First-principles data

According to r2SCAN+rVV10, a single Mg adatom on α-cristobalite SiO2(101) with 4.9 single silanols per nm² (without surface reaction) (remark: this method missed its lab check) has an E<sub>bind</sub> vs. free atom (> 0 if bound) of 0.19 eV. At the rev-vdW-DF2//r2SCAN+rVV10 level, the reaction O-H* + SiH2(NEt2)2 → O-SiH2(NEt2)* + HNEt2 (first ligand exchange) on hydroxylated monoclinic HfO2(001), with 7.6 bridging OH per nm² (1.06 nm² cell) (remark: not checked against measurements) shows an E<sub>ads</sub> before reaction (negative = bound) of -1.33 eV, an overall reaction energy ΔE (isolated reactants → isolated products) of -0.73 eV, a reaction energy at the best site found, after byproduct desorption and relative to the separated reactants of -1.09 eV, a relative energy of the adsorbed product state before desorption (separated reactants = 0) of -1.32 eV and a ΔE for desorption of the volatile product of 0.59 eV. At the PBEsol on HSE06 geometries level, Y on Al's site next to Zr on Al's site in alpha-Al2O3 (space group R-3c) (charge -1, spin 1, about C1 symmetry, nucleus: Al with 6 O at 1.84 to 2.02 Å, 3.55 Å from the atom with the most spin) shows a ²⁷Al C<sub>Q</sub> of -7.17 MHz and a N↑ − N↓ in the atom's Voronoi cell of 0.005 electrons. At the BEEF-vdW on rev-vdW-DF2 geometries level, an ordered monolayer of the alkyne C10H18 (R-C≡CH → RCC* + ½ H2, R = octyl) on bare Rh(111) (4.6 molecules per nm², 2 per cell) (remark: not checked against measurements) shows a reaction energy per molecule relative to the uncoated surface and gas-phase molecules (negative = favorable) of -1.93 eV and a Φ<sub>bare</sub> of 5.36 eV. At the r2SCAN ΔSCF on r2SCAN+rVV10 geometries level, a surface Ti atom (bonded to 5 O, and to Cl of the adsorbate; 1.3 Å below the adsorbate-free surface's top heavy atom; one of 2 alike) beside the adsorbed product of the step Si2Cl6 → SiCl3* + SiCl3* (SiCl3 = trichlorosilyl) on pristine (110) facet of rutile-type TiO<sub>2</sub> (adsorption density 0.87 nm⁻²) (remark: its lab check passed, but had no case like this; the product may have lower forms; less sure, as electrons probably drifted into a level that the hole pulls down; less sure for a transition metal in a compound) shows a Ti 2p3/2 binding energy shift relative to the substrate peak of -0.15 eV and a final-state component of the Ti 2p3/2 CLS (referenced to the substrate line) of -0.25 eV. At the rev-vdW-DF2 level, the band of the bend of OH bonded to Ga (one mode per cell) at the reacting site before the step O-H* + O-SiMe2(NMe2)* → (O)2SiMe2* + HNMe2 (earlier: SiMe2(NMe2)2 binds at O-H and loses NMe2 as HNMe2) on amorphous InGaZnO<sub>4</sub> slab bearing 6.9 OH per square nanometer of surface (simulation cell of 1.2 nm²) (remark: such values missed their lab check in r2SCAN+rVV10; one small patch, and a learned potential made the glass) shows a harmonic frequency ω of 838 cm^-1. At the ωB97M-V/SMD//B3LYP-D4 level, the aqueous reaction CH<sub>3</sub>C(O)OOH + Si(OH)<sub>3</sub>(Si(GeH<sub>3</sub>)(SiH<sub>3</sub>)<sub>2</sub>) → CH<sub>3</sub>COOH + Si(OH)<sub>3</sub>(OSi(GeH<sub>3</sub>)(SiH<sub>3</sub>)<sub>2</sub>) (pure water as a continuum only, non-dissociated solutes at 1 mol/L) (remark: checked against only a few measurements) shows a ΔG of reaction (25 °C) of -516.2 kJ/mol and an electronic reaction energy of -521.1 kJ/mol. At the r2SCAN+rVV10 level, antipolar orthorhombic (Pbca) ZrO2 with Ba on 6.25% of the cation sites and compensating vacancies on 3.12% of the O sites (clamped to the polar phase's (111) plane at 0% biaxial strain, in its own lowest orientation, one quasi-random Zr30Ba2O62 cell) shows an average effective coordination number of Ba of 7.2, a mean interatomic distance from Ba to its bonded neighbors of 2.641 Å, an average effective coordination number of Zr of 6.5, a mean interatomic distance from Zr to its bonded neighbors of 2.143 Å, an average effective coordination number of O of 3.2 and a mean interatomic distance from O to its bonded neighbors of 2.142 Å.